At the r2SCAN+rVV10 level, Bi$_2$Tl (space group P6/mmm, #191) shows a plasma frequency ω$_p$ of 7.77 eV, a √⟨v_F²⟩ of 12.5 ×10⁵ m/s, a product of electrical resistivity ρ and carrier mean free path λ of 10.5 ×10⁻¹⁶ Ω m², a minimum plasma frequency of 7.23 eV, a maximum plasma energy ħω_p of 8.74 eV and a product of resistivity and electron mean free path along the most favourable axis of 8.58 ×10⁻¹⁶ Ω m².

At the DFT (r2SCAN) level, CoIrZnAl (space group F-43m) shows a plasma frequency ω$_p$ of 5.11 eV, a √⟨v_F²⟩ of 7.49 ×10⁵ m/s and a product of electrical resistivity ρ and carrier mean free path λ of 14.3 ×10⁻¹⁶ Ω m².

At the DFT (r2SCAN) level, ZnCaBa$_2$ (space group P4/mmm, #123) shows a plasma frequency ω$_p$ of 3.14 eV, a √⟨v_F²⟩ of 3.96 ×10⁵ m/s, a product of electrical resistivity ρ and carrier mean free path λ of 20.8 ×10⁻¹⁶ Ω m², a minimum plasma frequency of 2.93 eV, a maximum plasma energy ħω_p of 3.24 eV and a product of resistivity and electron mean free path along the most favourable axis of 19.3 ×10⁻¹⁶ Ω m².

According to r2SCAN+rVV10, Mo$_6$AgTe$_6$ (space group C2/m, #12) has a plasma frequency ω$_p$ of 1.39 eV, a √⟨v_F²⟩ of 2.50 ×10⁵ m/s, a product of electrical resistivity ρ and carrier mean free path λ of 69.6 ×10⁻¹⁶ Ω m², a minimum plasma frequency of 0.69 eV, a maximum plasma energy ħω_p of 1.68 eV and a product of resistivity and electron mean free path along the most favourable axis of 46.4 ×10⁻¹⁶ Ω m².

According to r2SCAN+rVV10, Lu6MoSb2 (space group P-62m) has a plasma frequency ω$_p$ of 1.11 eV, a √⟨v_F²⟩ of 2.30 ×10⁵ m/s, a product of electrical resistivity ρ and carrier mean free path λ of 101 ×10⁻¹⁶ Ω m², a minimum plasma frequency of 0.83 eV, a maximum plasma energy ħω_p of 1.23 eV and a product of resistivity and electron mean free path along the most favourable axis of 82.8 ×10⁻¹⁶ Ω m².

According to DFT (r2SCAN), CrNbZr (space group Imma, #74) has a plasma frequency ω$_p$ of 2.66 eV, a √⟨v_F²⟩ of 2.38 ×10⁵ m/s, a product of electrical resistivity ρ and carrier mean free path λ of 17.7 ×10⁻¹⁶ Ω m², a minimum plasma frequency of 2.21 eV, a maximum plasma energy ħω_p of 3.25 eV and a product of resistivity and electron mean free path along the most favourable axis of 12.8 ×10⁻¹⁶ Ω m².

At the DFT (r2SCAN) level, SrRh3Sn2 (space group P6/mmm) shows a plasma frequency ω$_p$ of 4.01 eV, a √⟨v_F²⟩ of 6.22 ×10⁵ m/s, a product of electrical resistivity ρ and carrier mean free path λ of 20.7 ×10⁻¹⁶ Ω m², a minimum plasma frequency of 2.38 eV, a maximum plasma energy ħω_p of 6.07 eV and a product of resistivity and electron mean free path along the most favourable axis of 9.91 ×10⁻¹⁶ Ω m².

According to DFT (r2SCAN), Sn$_3$AlZr$_5$ (space group P6$_3$/mcm, #193) has a plasma frequency ω$_p$ of 2.65 eV, a √⟨v_F²⟩ of 2.95 ×10⁵ m/s, a product of electrical resistivity ρ and carrier mean free path λ of 23.2 ×10⁻¹⁶ Ω m², a minimum plasma frequency of 1.92 eV, a maximum plasma energy ħω_p of 3.69 eV and a product of resistivity and electron mean free path along the most favourable axis of 13.4 ×10⁻¹⁶ Ω m².

At the DFT (r2SCAN) level, TlZnSm (space group P6$_3$/mmc, #194) shows a plasma frequency ω$_p$ of 3.18 eV, a √⟨v_F²⟩ of 4.37 ×10⁵ m/s, a product of electrical resistivity ρ and carrier mean free path λ of 26.2 ×10⁻¹⁶ Ω m², a minimum plasma frequency of 2.10 eV, a maximum plasma energy ħω_p of 3.60 eV and a product of resistivity and electron mean free path along the most favourable axis of 21.5 ×10⁻¹⁶ Ω m².

At the DFT (r2SCAN) level, In$_5$Mg$_3$Ba$_2$ (space group P$\bar{4}$m2, #115) shows a plasma frequency ω$_p$ of 3.90 eV, a √⟨v_F²⟩ of 6.83 ×10⁵ m/s, a product of electrical resistivity ρ and carrier mean free path λ of 22.9 ×10⁻¹⁶ Ω m², a minimum plasma frequency of 3.17 eV, a maximum plasma energy ħω_p of 4.22 eV and a product of resistivity and electron mean free path along the most favourable axis of 20.0 ×10⁻¹⁶ Ω m².

At the DFT (r2SCAN) level, SnAlPd$_4$La$_2$ (space group P$\bar{3}$m1, #164) shows a plasma frequency ω$_p$ of 4.49 eV, a √⟨v_F²⟩ of 5.36 ×10⁵ m/s, a product of electrical resistivity ρ and carrier mean free path λ of 14.3 ×10⁻¹⁶ Ω m², a minimum plasma frequency of 2.63 eV, a maximum plasma energy ħω_p of 5.18 eV and a product of resistivity and electron mean free path along the most favourable axis of 11.3 ×10⁻¹⁶ Ω m².

According to DFT (r2SCAN), SnPd$_3$Ca$_2$ (space group R$\bar{3}$m, #166) has a plasma frequency ω$_p$ of 4.02 eV, a √⟨v_F²⟩ of 7.08 ×10⁵ m/s, a product of electrical resistivity ρ and carrier mean free path λ of 22.9 ×10⁻¹⁶ Ω m², a minimum plasma frequency of 3.40 eV, a maximum plasma energy ħω_p of 5.04 eV and a product of resistivity and electron mean free path along the most favourable axis of 15.8 ×10⁻¹⁶ Ω m².

At the r2SCAN+rVV10 level, La$_2$SrSbN (space group P4/mmm, #123) shows a plasma frequency ω$_p$ of 4.37 eV, a √⟨v_F²⟩ of 5.55 ×10⁵ m/s, a product of electrical resistivity ρ and carrier mean free path λ of 14.7 ×10⁻¹⁶ Ω m², a minimum plasma frequency of 4.34 eV, a maximum plasma energy ħω_p of 4.38 eV and a product of resistivity and electron mean free path along the most favourable axis of 14.5 ×10⁻¹⁶ Ω m².

At the DFT (r2SCAN) level, Fe7Ir (space group I4/mmm) shows a plasma frequency ω$_p$ of 4.35 eV, a √⟨v_F²⟩ of 3.85 ×10⁵ m/s, a product of electrical resistivity ρ and carrier mean free path λ of 12.4 ×10⁻¹⁶ Ω m², a minimum plasma frequency of 4.24 eV, a maximum plasma energy ħω_p of 4.57 eV and a product of resistivity and electron mean free path along the most favourable axis of 12.3 ×10⁻¹⁶ Ω m².

According to DFT (r2SCAN), Ga$_3$PdBa$_4$ (space group Pmm2, #25) has a plasma frequency ω$_p$ of 2.26 eV, a √⟨v_F²⟩ of 2.61 ×10⁵ m/s, a product of electrical resistivity ρ and carrier mean free path λ of 27.7 ×10⁻¹⁶ Ω m², a minimum plasma frequency of 1.50 eV, a maximum plasma energy ħω_p of 2.90 eV and a product of resistivity and electron mean free path along the most favourable axis of 18.9 ×10⁻¹⁶ Ω m².

At the DFT (r2SCAN) level, Ni$_4$FeLa (space group P$\bar{6}$m2, #187) shows a plasma frequency ω$_p$ of 3.73 eV, a √⟨v_F²⟩ of 3.46 ×10⁵ m/s, a product of electrical resistivity ρ and carrier mean free path λ of 14.3 ×10⁻¹⁶ Ω m², a minimum plasma frequency of 3.48 eV, a maximum plasma energy ħω_p of 4.18 eV and a product of resistivity and electron mean free path along the most favourable axis of 11.6 ×10⁻¹⁶ Ω m².

According to DFT (r2SCAN), Ga$_2$CuMg$_3$Y$_3$ (space group P$\bar{6}$2m, #189) has a plasma frequency ω$_p$ of 3.12 eV, a √⟨v_F²⟩ of 4.56 ×10⁵ m/s, a product of electrical resistivity ρ and carrier mean free path λ of 24.8 ×10⁻¹⁶ Ω m², a minimum plasma frequency of 1.85 eV, a maximum plasma energy ħω_p of 4.72 eV and a product of resistivity and electron mean free path along the most favourable axis of 10.7 ×10⁻¹⁶ Ω m².

According to r2SCAN+rVV10, AlMgLa$_2$Se$_5$ (space group Cmc2$_1$, #36) has a plasma frequency ω$_p$ of 1.84 eV, a √⟨v_F²⟩ of 3.93 ×10⁵ m/s, a product of electrical resistivity ρ and carrier mean free path λ of 64.1 ×10⁻¹⁶ Ω m², a minimum plasma frequency of 0.39 eV, a maximum plasma energy ħω_p of 3.07 eV and a product of resistivity and electron mean free path along the most favourable axis of 24.4 ×10⁻¹⁶ Ω m².

At the DFT (r2SCAN) level, GaInPd$_2$ (space group P6$_3$/mmc, #194) shows a plasma frequency ω$_p$ of 6.02 eV, a √⟨v_F²⟩ of 9.62 ×10⁵ m/s, a product of electrical resistivity ρ and carrier mean free path λ of 13.4 ×10⁻¹⁶ Ω m², a minimum plasma frequency of 4.24 eV, a maximum plasma energy ħω_p of 6.73 eV and a product of resistivity and electron mean free path along the most favourable axis of 10.8 ×10⁻¹⁶ Ω m².

At the r2SCAN+rVV10 level, CeSbTe (space group P4/nmm, #129) shows a plasma frequency ω$_p$ of 2.56 eV, a √⟨v_F²⟩ of 3.14 ×10⁵ m/s, a product of electrical resistivity ρ and carrier mean free path λ of 36.2 ×10⁻¹⁶ Ω m², a minimum plasma frequency of 0.51 eV, a maximum plasma energy ħω_p of 3.11 eV and a product of resistivity and electron mean free path along the most favourable axis of 25.4 ×10⁻¹⁶ Ω m².

According to DFT (r2SCAN), Au$_6$RhMg$_5$ (space group Immm, #71) has a plasma frequency ω$_p$ of 5.41 eV, a √⟨v_F²⟩ of 7.39 ×10⁵ m/s, a product of electrical resistivity ρ and carrier mean free path λ of 13.7 ×10⁻¹⁶ Ω m², a minimum plasma frequency of 4.79 eV, a maximum plasma energy ħω_p of 5.69 eV and a product of resistivity and electron mean free path along the most favourable axis of 11.8 ×10⁻¹⁶ Ω m².

At the r2SCAN+U level, PtFe$_3$Li$_2$O$_8$ (space group R$\bar{3}$m, #166) shows a plasma frequency ω$_p$ of 1.48 eV, a √⟨v_F²⟩ of 2.14 ×10⁵ m/s, a product of electrical resistivity ρ and carrier mean free path λ of 51.0 ×10⁻¹⁶ Ω m², a minimum plasma frequency of 1.45 eV, a maximum plasma energy ħω_p of 1.49 eV and a product of resistivity and electron mean free path along the most favourable axis of 49.0 ×10⁻¹⁶ Ω m².

At the DFT (r2SCAN) level, Al$_4$Ga$_5$Zn$_2$ (space group P$\bar{1}$, #2) shows a plasma frequency ω$_p$ of 9.68 eV, a √⟨v_F²⟩ of 12.9 ×10⁵ m/s, a product of electrical resistivity ρ and carrier mean free path λ of 7.20 ×10⁻¹⁶ Ω m², a minimum plasma frequency of 9.34 eV, a maximum plasma energy ħω_p of 10.11 eV and a product of resistivity and electron mean free path along the most favourable axis of 6.90 ×10⁻¹⁶ Ω m².

At the r2SCAN+U level, ScMnSr$_2$O$_6$ (space group Fm$\bar{3}$m, #225) shows a plasma frequency ω$_p$ of 2.16 eV, a √⟨v_F²⟩ of 2.91 ×10⁵ m/s, a product of electrical resistivity ρ and carrier mean free path λ of 31.7 ×10⁻¹⁶ Ω m² and a spin polarization of the current of -100 %.